{"formula": "Pb3BiNiNb3O13", "sg": "Cc", "xc": "r2SCAN", "formation enthalpy [eV/atom]": -2.12}
{"formula": "CaLuTaN3", "sg": "C2/m", "xc": "HSE06", "formation enthalpy [eV/atom]": -1.43}
{"formula": "ScW2C3", "sg": "C2/m", "xc": "r2SCAN", "formation enthalpy [eV/atom]": -0.28}
{"formula": "half-Heusler MgCuSb", "xc": "PBEsol", "formation enthalpy [eV/atom]": -0.29}